DFT results

Formula	Symmetry	System	Theory	Remark	Result
tetragonal Cd4BeTe5	I-4	-	r2SCAN+rVV10	-	energy of formation -0.49 eV per atom
tetragonal Y2IrAl4Ge2	I4/mmm	-	PBEsol + spin-orbit coupling	-	plasma energy 2.9 eV; root mean square Fermi speed 0.56 ×10⁶ m/s; coupling weighted logarithmic mean phonon energy 18 meV; coupling weighted root mean square phonon energy 21 meV; lambda times mean square phonon energy 75 meV²; phonon energy below which half of lambda lies 18 meV
tetragonal LaCo2As2	I4/mmm	-	DFT-r2SCAN	-	percent change of axes for 1 percent of volume (a) 0.11; percent change of axes for 1 percent of volume (c) 0.78
triclinic Sr2MoO5	P1	conduction-band electrons	HSE06 + spin-orbit coupling	-	Seebeck coefficient at 300 K (doping 1e+18 per cm³) -705 μV/K; Seebeck coefficient at 300 K (doping 1e+19 per cm³) -507 μV/K; Seebeck coefficient at 300 K (doping 1e+20 per cm³) -310 μV/K; Seebeck coefficient at 300 K (doping 1e+21 per cm³) -124 μV/K
Mg3Sn(CO3)4	R32	-	DFT-r2SCAN	has imaginary modes; without LO-TO splitting	top optical phonon 1485 cm⁻¹
cubic Ba2AuP	Fm-3m	-	r2SCAN+rVV10	-	rms displacement along one axis at 298 K (Ba) 0.117 Å; rms displacement along one axis at 298 K (Au) 0.140 Å; rms displacement along one axis at 298 K (P) 0.111 Å
ThO2	Fm-3m	electrons	r2SCAN + spin-orbit coupling	-	Seebeck coefficient at 300 K (doping 1e+18 per cm³) -815 μV/K; Seebeck coefficient at 300 K (doping 1e+19 per cm³) -617 μV/K; Seebeck coefficient at 300 K (doping 1e+20 per cm³) -419 μV/K; Seebeck coefficient at 300 K (doping 1e+21 per cm³) -227 μV/K
olivine-type NaLuSiO4	-	-	DFT-r2SCAN	-	mean on site force constant (Na) 68 N/m; mean on site force constant (Lu) 263 N/m; mean on site force constant (Si) 731 N/m; mean on site force constant (O) 280 N/m
cubic CuInCr4S8	F-43m	-	DFT-r2SCAN	-	net moment 0.00 μB per atom
monazite-type CaSO4	-	calculated at 600 K	DFT-r2SCAN	-	lattice thermal conductivity within one 100 nm grain (a) 1.4 W/(m K); lattice thermal conductivity within one 100 nm grain (b) 1.2 W/(m K); lattice thermal conductivity within one 100 nm grain (c) 1.3 W/(m K)
rhombohedral Rb2CaP2O6	R-3m	-	DFT-r2SCAN	-	mean phonon frequency (Rb) 88 cm-1; mean phonon frequency (Ca) 228 cm-1; mean phonon frequency (P) 602 cm-1; mean phonon frequency (O) 454 cm-1
tetragonal BaSrTi2O6	I4mm	conduction-band electrons	r2SCAN + spin-orbit coupling	-	Seebeck coefficient at 900 K (doping 1e+18 per cm³) -684 μV/K; Seebeck coefficient at 900 K (doping 1e+19 per cm³) -486 μV/K; Seebeck coefficient at 900 K (doping 1e+20 per cm³) -293 μV/K; Seebeck coefficient at 900 K (doping 1e+21 per cm³) -135 μV/K
CoGeRuO6	P-31c	at 300 K	r2SCAN+U	metallic, and in good metals electrons carry most of the heat; the lattice part leaves out scattering by electrons, so may be too high	lattice thermal conductivity 8.6 W/(m K); isotopically pure lattice thermal conductivity 8.7 W/(m K); lattice thermal conductivity in 100 nm grains 5.6 W/(m K); lattice thermal diffusivity 2.9 mm²/s; isochoric heat capacity 3.01 MJ/(m³ K); heat capacity weighted anharmonic linewidth percent of frequency 1.8
Ba4Te3Se	Cmmm	at 600 K	r2SCAN+rVV10	-	lattice thermal conductivity 2.2 W/(m K); isotopically pure lattice thermal conductivity 2.2 W/(m K); lattice thermal conductivity in 100 nm grains 1.7 W/(m K); lattice thermal diffusivity 2.2 mm²/s; isochoric heat capacity 1.00 MJ/(m³ K); heat capacity weighted anharmonic linewidth percent of frequency 3.2
Cu2HgGeTeSe3	Cm	-	r2SCAN+rVV10	-	rms displacement at 298 K (Se, a) 0.111 Å; rms displacement at 298 K (Se, b) 0.114 Å; rms displacement at 298 K (Se, c) 0.111 Å
orthorhombic CaMnSnO4	Imma	calculated at 600 K	r2SCAN+U	-	frequency below which heat is carried (50%) 62 cm-1; frequency below which heat is carried (90%) 219 cm-1